First-principles data

Q: What does r2SCAN + a Boltzmann size-effect model give for Ti3B4 [Immm, No. 71] (Fuchs–Sondheimer p = 0, no grain-boundary scattering, averaged over orientations) (remark: not checked against measurements; its bulk resistivity comes from a calculation that missed its lab check)?
A: The ρ_film (5 nm, 295 K) is 31.2 μΩ-cm, the ρ_film (10 nm, 295 K) is 23.3 μΩ-cm, the ρ_film (20 nm, 295 K) is 18.9 μΩ-cm and the ρ_film (50 nm, 295 K) is 16.3 μΩ-cm.

Task: estimate the r2SCAN + a Boltzmann size-effect model result for ZrSi2-type LuGe2 (J ∥ [10-1] on (111), single crystal, Fuchs-Sondheimer-type diffuse surfaces with p = 0) (remark: not checked against measurements; its bulk resistivity comes from a calculation that missed its lab check).
Answer: ρ_film (5 nm, 295 K) 28.4 μΩ-cm, ρ_film (10 nm, 295 K) 23.8 μΩ-cm and ρ_film (20 nm, 295 K) 21.5 μΩ-cm

Q: What does r2SCAN + a Boltzmann size-effect model give for NiB [Cmcm] ((001) top surface, current in that plane and perpendicular to [100], single crystal with fully diffuse surfaces) (remark: not checked against measurements; its bulk resistivity comes from a calculation that missed its lab check)?
A: The ρ_film (5 nm, 295 K) is 27.2 μΩ-cm, the ρ_film (10 nm, 295 K) is 18.0 μΩ-cm and the ρ_film (20 nm, 295 K) is 13.4 μΩ-cm.

Q: What does PBEsol + a Boltzmann size-effect model give for TiNi2Cu [Pmmn, No. 59] (orientation-averaged, single crystal, fully diffuse surfaces, a < b) (remark: not checked against measurements; its bulk resistivity comes from a calculation that missed its lab check)?
A: The ρ_film (5 nm, 295 K) is 30.9 μΩ-cm, the ρ_film (10 nm, 295 K) is 23.9 μΩ-cm, the ρ_film (20 nm, 295 K) is 20.2 μΩ-cm and the ρ_film (50 nm, 295 K) is 18.0 μΩ-cm.

Q: What does r2SCAN + a Boltzmann size-effect model give for rock salt YS [Fm-3m, No. 225] ((111)-oriented single crystal, current in the (111) plane at 90° to [10-1], completely diffuse boundary scattering at the surfaces) (remark: not checked against measurements; its bulk resistivity comes from a calculation that missed its lab check)?
A: The ρ_film (5 nm, 295 K) is 34.7 μΩ-cm, the ρ_film (10 nm, 295 K) is 28.8 μΩ-cm and the ρ_film (20 nm, 295 K) is 26.0 μΩ-cm.

Task: estimate the r2SCAN + spin-orbit coupling + a Boltzmann size-effect model result for LuNi4B [P6/mmm] (averaged over orientations, single crystal with fully diffuse surfaces) (remark: not checked against measurements; its bulk resistivity comes from a calculation that missed its lab check).
Answer: ρ_film (5 nm, 295 K) 41.2 μΩ-cm, ρ_film (10 nm, 295 K) 31.6 μΩ-cm, ρ_film (20 nm, 295 K) 26.4 μΩ-cm and ρ_film (50 nm, 295 K) 23.4 μΩ-cm

Q: What does r2SCAN + a Boltzmann size-effect model give for beta-ZrSi [Cmcm, No. 63] ((100)-oriented single crystal, current in the (100) plane at 90° to [001], completely diffuse boundary scattering at the surfaces) (remark: not checked against measurements; its bulk resistivity comes from a calculation that missed its lab check)?
A: The ρ_film (5 nm, 295 K) is 31.4 μΩ-cm, the ρ_film (10 nm, 295 K) is 23.2 μΩ-cm and the ρ_film (20 nm, 295 K) is 18.6 μΩ-cm.

Q: What does PBEsol + a Boltzmann size-effect model give for ZrNiAl-type HfRuP ((10-11)-oriented single crystal, current in the (10-11) plane at 90° to [-12-10], completely diffuse boundary scattering at the surfaces) (remark: not checked against measurements; its bulk resistivity comes from a calculation that missed its lab check; the lattice has imaginary phonons at 295 K in one or more functionals; the mean free path is too short for Boltzmann transport to be reliable)?
A: The ρ_film (5 nm, 295 K) is 349 μΩ-cm, the ρ_film (10 nm, 295 K) is 331 μΩ-cm and the ρ_film (20 nm, 295 K) is 322 μΩ-cm.